First-principles data

With HSE12s, we obtain for Sr$_2$CaAu (Pnma) a density of states within about 0.4 eV of the Fermi level of 0.771 states/eV per atom.
Calculations on a free-standing 2D crystal of Hf$_2$SnSe$_6$ (C2/m) (2L) with HSE06+D3 yield a calculated band gap of 1.05 eV.
With DFT-r2SCAN, we obtain for a neutral As-on-In antisite (site 2 of 4) in ordered InAs$_{0.875}$Sb$_{0.125}$ (R3) (32-atom cell, μ$_i$ = μ$_i$(pure element)) a formation energy of 1.01 eV.
With MS0, we obtain for I substituting for S in TiS (P-6m2) (1 in 27) (remark: doubtful: it includes the strain energy of another functional's geometry) a substitution energy of 3.80 eV.
Calculations on a free-standing 2D crystal of TiMoSeTe$_3$ (C2/m) (1L) with DFT (LDA) (remark: doubtful: it includes the strain energy of another functional's geometry) yield a formation energy of -0.41 eV/atom.
Calculations on Nb$_4$CrN$_5$ (I4/m) with OFR2 yield a density of states within about 0.2 eV of the Fermi level of 0.410 states/eV per atom, a spin polarisation near the Fermi level of 24.30 % and a largest spin moment on one atom of 2.682 μB.
Calculations on a neutral F vacancy (site 1 of 5) in NaHf$_2$VF$_{11}$ (C2/m) (supercell size: 30 atoms) with r2SCAN0 yield a calculated widest gap near the Fermi level of 5.323 eV, a calculated gap between filled and empty levels of 3.168 eV, a net spin moment of the cell of 7 μB and a largest spin moment on one atom of 2.736 μB.
Calculations on AuNiBi (F$\bar{4}$3m) with DFT (LDA) yield a density of states within about 0.4 eV of the Fermi level of 0.491 states/eV per atom.
Calculations on the (001) Ru$_2$Si surface (C2/m) (5.4 Å thick film) with DFT-HSE06 yield a calculated band gap of 0.00 eV.
With DFT-r2SCAN, we obtain for the (100) SrIrNiSb$_2$ surface (P4/nmm) (11.4 Å thick film) a surface energy of 0.80 J/m2.
With DFT-HSE06, we obtain for a neutral Cr self-interstitial in RbCrSe$_2$ (R$\bar{3}$m) (supercell size: 28 atoms) a calculated gap between filled and empty levels of 1.064 eV, a net spin moment of the cell of 21 μB and a largest spin moment on one atom of 3.240 μB.
Calculations on Au substituting for Cu in CoNiCuAl2 (P3m1) (1 in 6) with DFT (LDA) yield a density of states within about 0.4 eV of the Fermi level of 0.600 states/eV per atom.
Calculations on the (10$\bar{1}$0) Pt$_3$Cu$_2$ surface (P$\bar{3}$m1) (9.4 Å thick film) with DFT (LDA) yield a work function of 5.44 eV.
With rVV10, we obtain for a free-standing 2D crystal of BSe (Fmm2) (2L) an ionization energy of 5.56 eV.
With DFT-PBEsol, we obtain for Co substituting for Pd in VPdNi4 (F-43m) (1 in 4) a lattice constant a of 6.484 Å, a mean distance from the doped site to its 16 nearest neighbours of 2.687 Å and a change in volume per atom of -0.992 %.
With DFT-PBEsol, we obtain for a neutral In-on-Ga antisite in In2GaAlSb4 (P-4m2) (32-atom cell) a calculated gap between filled and empty levels of 0.113 eV.
With DFT-PBEsol, we obtain for ZrTaNi$_4$ (F$\bar{4}$3m) a density of 10.80 g/cm³, a mean distance to the nearest neighbour of 2.531 Å, a lattice constant a of 6.782 Å and a mean distance from Ni to its 6 nearest neighbours of 2.398 Å.
With r2SCAN+D3(BJ), we obtain for HfSn$_2$S$_5$Se (Cm) a hole mass (harmonic mean over directions) of 0.694 m_e and an energy of mixing from Hf3S5Se and Sn3S5Se in the Cm structure of 30.33 meV/atom.
Calculations on Ca$_4$Al$_3$Si (Pmm2) with DFT-r2SCAN yield a density of states within about 0.4 eV of the Fermi level of 0.513 states/eV per atom.
With r2SCAN+rVV10, we obtain for Pd$_{25}$Ge$_9$ (P$\bar{3}$) a density of states within about 0.4 eV of the Fermi level of 0.408 states/eV per atom.
With PET-OMat-S (machine-learned potential), we obtain for the (100) LaRu$_2$Ge$_2$ surface (I4/mmm) (8.5 Å thick film) a surface energy of 1.65 J/m2.
With PBEsol+SOC, we obtain for the (101) Rh$_2$Pt surface (I4/mmm) (10.5 Å thick film) a density of states within about 0.2 eV of the Fermi level of 1.590 states/eV per atom.
Calculations on a substitutional In impurity at the Ir site (13-fold site) in Ir$_3$Si (I4/mcm) (1 out of 24) with OFR2 yield a density of states within about 0.4 eV of the Fermi level of 0.557 states/eV per atom.
With DFT-HSE06, we obtain for the (110) surface of WFe2Al (P4/mmm) (16.1 Å film) a density of states within about 0.2 eV of the Fermi level of 0.270 states/eV per atom.